(10-10) AuIn surface (space group P6_3/mmc), film thickness 7.4 Å | r²SCAN | calculated E_gap: 0.0 eV; vs expt.: bulk AuIn (phase not stated): band gap = 0 eV (a metal, no gap)